According to HSE06 on r2SCAN+rVV10 geometries, cubic (B1) GaN with 4.17% cation-site Be and 4.17% anion-site O substitution (stress-free, one quasi-random Ga46Be2N46O2 cell) (remark: the same calculation in r2SCAN+rVV10 missed its lab check) has a total energy difference with respect to the wurtzite phase of 921.2 meV per formula unit.
At the r2SCAN with HSE06 band edges + a hydrogenic model with r2SCAN's band mass level, the La_Ba defect in tetragonal perovskite BaTiO3 (in the growth that favours it most, with chemical potentials relative to the elements of -2.74 eV for La and -1.7 eV for Ba) (remark: the perfect host is probably unstable at 0 K; not checked against measurements) shows a defect formation energy at the valence band maximum (q = 0) of 0.07 eV.
According to ωB97M-V//ωB97X-D3(BJ), gaseous SiHI2 (name: diiodosilyl radical) (remark: not checked against measurements) has an ionisation energy (vertical) of 8.15 eV, a vertical EA of 1.96 eV, an adiabatic electron affinity E_ea of 2.88 eV and a vertical detachment energy of the anion of 3.38 eV.
According to DFT (PBEsol), Ni3Si (amorphous) (melt-quenched) (remark: one sample is partly crystalline; a learned potential made the glass) has a typical nearest-neighbour Si–Si separation of 2.90 angstrom, a typical distance from Si to its nearest Ni neighbor of 2.23 angstrom and a typical nearest-neighbour Ni–Ni separation of 2.39 angstrom.
At the ωB97M-V//PBE0-D3(BJ) level, the gas-phase reaction Zr(CH3O)(MeCp)2(CH3) → Zr(MeCp)2(CH3) + CH3O (remark: not checked against measurements) shows a Δ_rH(298 K) of 421.3 kJ/mol.
According to hybrid DFT (HSE06), substitutional N on the O site in amorphous In-Zn-O (In:Zn = 1:2) (at an O site originally bonded to In at 2.11 Å, In at 2.13 Å, In at 2.26 Å, In at 2.32 Å, Fermi level at the conduction band minimum, against ½N2 and ½O2) (remark: a learned potential made the glass; not checked against measurements, and a related check on crystals missed; one site in one model) has a defect formation energy, q = -1 of 3.77 eV.
According to DFT (PBEsol), V_Al-mediated In_Al diffusion in Al (path: the lowest for long-range travel) has a diffusion barrier of 0.70 eV.
At the DFT (r2SCAN) level, a Zn atom (bonded to 5 O; 2.27 Å from the defect) at an O vacancy holding two H (charge 0; as two H on metals; the missing O was bonded to 3 In and 1 Zn; nearest metals In at 2.1 Å, In at 2.2 Å, Zn at 2.3 Å, In at 3.1 Å and In at 3.2 Å) in amorphous oxide with a metal composition of In:Ga:Zn = 10:1:1 (remark: such values missed their lab check; a learned potential made the glass) shows a QCC C_Q for Zn-67 of 20.2 MHz and an EFG tensor asymmetry of 0.30.
According to ωB97M-V//PBE0-D3(BJ), the gas-phase reaction Hf(OMe)4(NCMe) → Hf(OMe)4 + MeCN (NCMe: acetonitrile) (remark: not checked against measurements) has an enthalpy of bond dissociation at 298 K of 27.6 kJ/mol, a ΔG (298 K, 1 bar) of -9 kJ/mol, a ΔG (500 K, 1 bar) of -36 kJ/mol and a ΔG (700 K, 1 bar) of -62 kJ/mol.
According to DD-PBE0 on HSE06 geometries, the Al_Si-Cu_i associate in α-quartz SiO2 in P3221 (charge +1, spin 1/2, about C1 symmetry, nucleus: O with 1 Si at 1.64 Å, 1 Al at 1.81 Å and 1 Cu at 1.99 Å, 1.99 Å from the atom with the most spin) has a ¹⁷O isotropic hyperfine coupling constant of -42.4 MHz, an anisotropic part b of the ¹⁷O hyperfine interaction (A∥ = a_iso + 2b) of -10.7 MHz, a ¹⁷O nuclear quadrupole coupling e²Qq/h of 4.45 MHz and an atomic spin population (Voronoi partitioning) of 0.053 electrons.
According to DFT (r2SCAN), the beta-Ga2O3 (-201) twin GB (remark: not checked against measurements) has an excess energy of the grain boundary per unit area of 0.253 J/m^2 and a V_exc/A of 0.02 angstrom.
According to PW6B95-D3(BJ)//ωB97X-D3(BJ), the gas-phase ligand exchange Ru(C2H5)Cp(CO)2 + Al(CH3)2Cl → RuCpCl(CO)2 + Al(C2H5)(CH3)2 (remark: not checked against measurements) has a Δ_rH(298 K) of 86.5 kJ/mol.